Computed values

1. MnMo2B2 [P4/mbm]: DFT-r2SCAN ρλ product along the least favorable axis 19.5 ×10⁻¹⁶ Ω m²